First-principles data

## (2×1) Si0.5Ge0.5(100) with one hydrogen atom chemisorbed on each atom of the surface dimers, etch step H2O2(g) → H2O (near the surface, with no covalent bond to it) + O (on the site's neighbour Ge and a further Ge), with the surface's Ge-Ge parted (the first reaction of H2O2 near the Si-Ge back bond of (*Ge)(*GeH)(*Si)SiH), near the site: one Ge that starts bonded to Si at 2.40, Ge at 2.43, Ge at 2.45 and Ge at 2.45 Å, 1.22 nm² cell
HSE06-D3(BJ)//r2SCAN+rVV10 results
remark: its k-points omit Γ, so the gap may be too wide; one random arrangement of the alloy
calculated HOMO–LUMO gap of the thin slab before the step, including surface states: 2.07 eV
E_HOMO − E_vac of the slab before reaction: -5.26 eV
lowest unoccupied level of the slab relative to the vacuum level before reaction: -3.19 eV
calculated thin-slab energy gap at the reaction saddle point, taking surface states into account: 0.76 eV

## α-cristobalite SiO2(101) surface with 4.9 single silanol groups/nm², reaction O-InEt2* + H2O → O-InEt(OH)* + C2H6 (co-reactant's ligand exchange; following O-H* + InEt3 → O-InEt2* + C2H6; the grafted In is bonded to one O and one OH of the surface), simulation box cross-sectional area: 1.63 nm2
HSE06-D3(BJ)//r2SCAN+rVV10 results
calculated HOMO–LUMO gap of the thin slab before reaction (including surface states): 5.28 eV
E_HOMO − E_vac of the slab before the reaction step: -6.46 eV
slab LUMO energy relative to vacuum before the reaction step: -1.17 eV
calculated E_LUMO − E_HOMO of the thin slab in the TS configuration (surface states counted): 5.80 eV
calculated E_LUMO − E_HOMO of the thin slab after the step (surface states counted, any volatile product removed): 5.84 eV
energy of the slab's highest occupied state with respect to vacuum after reaction and desorption of any gaseous byproduct: -7.70 eV

## clean In0.5Ga0.5As(110) surface, etch step *GaF + HF(g) → *GaF-F + H (on 1 As) (HF splitting its H-F bond; once the site has reacted with 1 HF), simulation box with 1.46 nm² in-plane area
r2SCAN+rVV10 results
remark: its k-points omit Γ, so the gap may be too wide; the alloy is an ordered stand-in
calculated HOMO–LUMO gap of the thin slab before the step, including surface states: 1.65 eV
calculated thin-slab energy gap at the reaction saddle point, taking surface states into account: 1.67 eV
calculated thin-slab band gap including surface states with the products adsorbed: 1.64 eV

## amorphous Si3N4 with 4.3 NH2 and 4.3 NH per nm², etch step (*N)2SiF2 + HF(g) + NH3(g) → (*N)SiF3 + *NH + NH3(g) (HF breaking the Si-N back bond, with NH3 as the proton's relay; once the site has reacted with 1 HF), at the Si that starts bonded to F at 1.59, F at 1.60, N at 1.71 and N at 1.73 Å, whose 1.71 Å bond breaks, 1.16 nm² cell
HSE06-D3(BJ)//r2SCAN+rVV10 results
remark: one patch of a glass that a learned potential made; one site of one small amorphous model; the surface is metastable, as it has a lower form
calculated HOMO–LUMO gap of the thin slab before the step, including surface states: 4.60 eV
E_HOMO − E_vac of the slab before reaction: -5.65 eV
lowest unoccupied level of the slab relative to the vacuum level before reaction: -1.05 eV

## AlN(10-10) with all outermost Al and N atoms singly capped by F and H respectively, etch step *Al + *NH + HF(g) + NH3(g) → *Al-F + *NH-H + NH3(g) (HF splitting its H-F bond over Al and NH, with NH3 as the proton's relay), simulation box with 0.93 nm² in-plane area
HSE06-D3(BJ)//r2SCAN+rVV10 results
remark: the product has a lower form
calculated post-step slab gap (thin slab, incl. surface states, free of gaseous products): 6.04 eV
E_HOMO − E_vac of the slab (after the step, any gaseous product desorbed): -9.42 eV
lowest unoccupied energy level of the slab relative to vacuum after the reaction step and removal of any gaseous product: -3.38 eV

## clean rutile GeO2(110) surface, etch step *GeBr2 + HBr(g) → *GeBr2-Br + H (on 1 O) (HBr splitting its H-Br bond; once the site has reacted with 2 HBr), simulation box with 1.07 nm² in-plane area
HSE06-D3(BJ)//r2SCAN+rVV10 results
remark: sensitive to the slab's thickness
calculated HOMO–LUMO gap of the thin slab before the step, including surface states: 3.37 eV
E_HOMO − E_vac of the slab before reaction: -8.19 eV
lowest unoccupied level of the slab relative to the vacuum level before reaction: -4.82 eV
calculated thin-slab energy gap at the reaction saddle point, taking surface states into account: 2.34 eV

## dimerized Si(100)-(2×1) with one terminal Si-Cl bond per dimer atom, etch step (*Si)2(*SiCl)SiCl + ClF3(g) → (*Si)2SiClF + *SiCl(ClF2) (ClF3 breaking the Si-Si dimer bond), simulation box with 1.18 nm² in-plane area
HSE06-D3(BJ)//r2SCAN+rVV10 results
remark: its k-points omit Γ, so the gap may be too wide
calculated HOMO–LUMO gap of the thin slab before the step, including surface states: 1.95 eV
E_HOMO − E_vac of the slab before reaction: -6.55 eV
lowest unoccupied level of the slab relative to the vacuum level before reaction: -4.60 eV
calculated post-step slab gap (thin slab, incl. surface states, free of gaseous products): 1.97 eV
E_HOMO − E_vac of the slab (after the step, any gaseous product desorbed): -7.38 eV
lowest unoccupied energy level of the slab relative to vacuum after the reaction step and removal of any gaseous product: -5.41 eV

## (111) surface of germanium with every outermost atom terminated by a single hydrogen atom, etch step (*Ge)3Ge(OH) + H2O(g) + H2O(g) → (*Ge)2Ge(OH)2 + *GeH + H2O(g) (H2O breaking the Ge-Ge back bond, with a second H2O as the proton's relay), simulation box with 1.25 nm² in-plane area
HSE06-D3(BJ)//r2SCAN+rVV10 results
remark: its k-points omit Γ, so the gap may be too wide
calculated HOMO–LUMO gap of the thin slab before the step, including surface states: 1.82 eV
E_HOMO − E_vac of the slab before reaction: -4.94 eV
lowest unoccupied level of the slab relative to the vacuum level before reaction: -3.12 eV
calculated thin-slab energy gap at the reaction saddle point, taking surface states into account: 1.78 eV
calculated post-step slab gap (thin slab, incl. surface states, free of gaseous products): 1.88 eV
E_HOMO − E_vac of the slab (after the step, any gaseous product desorbed): -5.04 eV